DFT results

crystal & symmetry & case & functional & result \\
\hline
NiHfAs2 & - & (001) film, about 13 Å thick (on the ordered crystal's own axes), with P for the outermost As & GGA-PBEsol & mean distance to the closest neighbouring atom 2.403 Å; separation of the outermost nuclei along the surface normal 11.38 Å; separation between a replacement atom and the closest atom in the rest of the thin film 2.282 Å \\
Y2IrSi2 & - & (100)-cut slab, approximately 13 Å thick, indexed in the ordered unit cell, with La on the outermost Y sites & GGA-PBEsol & mean distance to the closest neighbouring atom 2.648 Å; separation of the outermost nuclei along the surface normal 12.22 Å; separation between a replacement atom and the closest atom in the rest of the thin film 3.008 Å \\
LaO2 & Amm2 & (010) facet, 5.6 Å slab & r²SCAN & mean distance to the closest neighbouring atom 2.036 Å; slab thickness d between the centres of the outermost atoms 5.136 Å; min. internuclear distance 1.477 Å \\
YZr2Ga & Cmcm & (001) surface, 8.3 Å film & r²SCAN & mean distance to the closest neighbouring atom 2.902 Å; slab thickness d between the centres of the outermost atoms 6.316 Å; min. internuclear distance 2.827 Å \\
Sc4TiN5 & I4/mmm & (110) surface, 6.6 Å film & r²SCAN & mean distance to the closest neighbouring atom 2.151 Å; slab thickness d between the centres of the outermost atoms 4.443 Å; min. internuclear distance 1.980 Å \\
Au2In & I4/mcm & (101) facet, 9.1 Å slab & r²SCAN & mean distance to the closest neighbouring atom 2.786 Å; slab thickness d between the centres of the outermost atoms 7.303 Å; min. internuclear distance 2.734 Å \\
ScBi2S4Cl & C2/m & (010) facet, 7.8 Å slab & HSE & mean distance to the closest neighbouring atom 2.514 Å; slab thickness d between the centres of the outermost atoms 7.144 Å; min. internuclear distance 2.399 Å \\
YbNiGa & Pnma & (001) facet, 3.7 Å slab & r²SCAN & mean distance to the closest neighbouring atom 2.436 Å; slab thickness d between the centres of the outermost atoms 2.764 Å; min. internuclear distance 2.334 Å \\
Hf3S4Se2 & P31m & sheet, 3 layers & HSE06+D3 & mean distance to the closest neighbouring atom 2.559 Å; separation of the outermost nuclei along the surface normal 15.26 Å; mean interlayer spacing ⟨d⟩ 6.126 Å \\
In4GeS3 & Pmmn & (100) facet, 8.3 Å slab & r²SCAN & mean distance to the closest neighbouring atom 2.607 Å; slab thickness d between the centres of the outermost atoms 6.032 Å; min. internuclear distance 2.524 Å \\
Sc3GeN & P4/mbm & (101) facet, 5.3 Å slab & r²SCAN & mean distance to the closest neighbouring atom 2.198 Å; slab thickness d between the centres of the outermost atoms 5.144 Å; min. internuclear distance 1.923 Å \\
LuPdAl & P-62m & (10-10) facet, 6.2 Å slab & r²SCAN & mean distance to the closest neighbouring atom 2.673 Å; slab thickness d between the centres of the outermost atoms 4.799 Å; min. internuclear distance 2.564 Å \\
beta-indium monoselenide & - & two-dimensional (2D) nanosheet, thickness of 2 layers & r2SCAN+D3(BJ) & mean distance to the closest neighbouring atom 2.644 Å; separation of the outermost nuclei along the surface normal 13.84 Å; mean interlayer spacing ⟨d⟩ 8.507 Å \\
tetragonal triuranium silicide & - & (101) facet, 7.3 Å slab & r²SCAN & mean distance to the closest neighbouring atom 2.692 Å; slab thickness d between the centres of the outermost atoms 4.987 Å; min. internuclear distance 2.574 Å \\
Fe2O3 & R-3c & (0001) surface, 6.6 Å film & GGA-PBEsol & mean distance to the closest neighbouring atom 1.847 Å; slab thickness d between the centres of the outermost atoms 5.153 Å; min. internuclear distance 1.813 Å \\
HfSnSe2Te2 & C2/m & (100) facet, 18.6 Å slab & GGA-PBEsol & mean distance to the closest neighbouring atom 2.765 Å; slab thickness d between the centres of the outermost atoms 15.94 Å; min. internuclear distance 2.640 Å \\
Nb2Se & C2/m & (100) facet, 6.9 Å slab & r²SCAN & mean distance to the closest neighbouring atom 2.686 Å; slab thickness d between the centres of the outermost atoms 4.908 Å; min. internuclear distance 2.634 Å \\
Cu7Zn2Ga2 & Imm2 & (010) surface, 5.4 Å film & r²SCAN & mean distance to the closest neighbouring atom 2.452 Å; slab thickness d between the centres of the outermost atoms 4.319 Å; min. internuclear distance 2.428 Å \\
TiVO4 & P21/m & (010) surface, 3.7 Å film & HSE & mean distance to the closest neighbouring atom 1.780 Å; slab thickness d between the centres of the outermost atoms 2.399 Å; min. internuclear distance 1.758 Å \\
YScInAl & F-43m & (110) facet, 7.5 Å slab & r²SCAN & mean distance to the closest neighbouring atom 3.053 Å; slab thickness d between the centres of the outermost atoms 5.790 Å; min. internuclear distance 2.979 Å \\
Ti2ZnAl3 & P6_3/mmc & (10-10) facet, 4.4 Å slab & r²SCAN & mean distance to the closest neighbouring atom 2.588 Å; slab thickness d between the centres of the outermost atoms 3.305 Å; min. internuclear distance 2.456 Å \\
NaGeSb & P6_3mc & (10-10) facet, 3.5 Å slab & GGA-PBEsol & mean distance to the closest neighbouring atom 2.728 Å; slab thickness d between the centres of the outermost atoms 3.710 Å; min. internuclear distance 2.601 Å \\
LaYNi4Sn2 & P-6m2 & (11-20) surface, 10.9 Å film & r²SCAN & mean distance to the closest neighbouring atom 2.608 Å; slab thickness d between the centres of the outermost atoms 9.005 Å; min. internuclear distance 2.515 Å \\
Au3Al2 & R-3m & (10-11) facet, 10.5 Å slab & r²SCAN & mean distance to the closest neighbouring atom 2.565 Å; slab thickness d between the centres of the outermost atoms 9.321 Å; min. internuclear distance 2.473 Å \\
Ag2SiTe3 & Cc & (010) facet, 19.9 Å slab & r²SCAN & mean distance to the closest neighbouring atom 2.586 Å; slab thickness d between the centres of the outermost atoms 18.78 Å; min. internuclear distance 2.455 Å \\
Ni2AuGa & - & (100)-cut slab, approximately 9 Å thick, indexed in the ordered unit cell, with Pd on the outermost Ni sites & GGA-PBEsol & mean distance to the closest neighbouring atom 2.495 Å; separation of the outermost nuclei along the surface normal 8.557 Å; separation between a replacement atom and the closest atom in the rest of the thin film 2.465 Å \\
Hf2IrCo2 & - & (100)-cut slab, approximately 10 Å thick, indexed in the ordered unit cell, with Fe on the outermost Co sites & GGA-PBEsol & mean distance to the closest neighbouring atom 2.425 Å; separation of the outermost nuclei along the surface normal 8.582 Å; separation between a replacement atom and the closest atom in the rest of the thin film 2.288 Å \\
Mg2ScCu & I4/mmm & (100) facet, 4.5 Å slab & r²SCAN & mean distance to the closest neighbouring atom 2.663 Å; slab thickness d between the centres of the outermost atoms 2.720 Å; min. internuclear distance 2.519 Å \\
TaCo4Al3 & I4/mmm & (100) surface, 10.2 Å film & r²SCAN & mean distance to the closest neighbouring atom 2.472 Å; slab thickness d between the centres of the outermost atoms 8.246 Å; min. internuclear distance 2.421 Å \\
Rh4InSn6 & I-42m & (001) facet, 14.5 Å slab & r²SCAN & mean distance to the closest neighbouring atom 2.626 Å; slab thickness d between the centres of the outermost atoms 13.63 Å; min. internuclear distance 2.529 Å \\
SrInN & - & (100)-cut slab, approximately 10 Å thick, indexed in the ordered unit cell, with Li on the outermost In sites & GGA-PBEsol & mean distance to the closest neighbouring atom 2.119 Å; separation of the outermost nuclei along the surface normal 7.900 Å; separation between a replacement atom and the closest atom in the rest of the thin film 1.825 Å \\
InBP2 & R3m & (11-20) surface, 7.3 Å film & r²SCAN & mean distance to the closest neighbouring atom 2.152 Å; slab thickness d between the centres of the outermost atoms 6.976 Å; min. internuclear distance 1.903 Å \\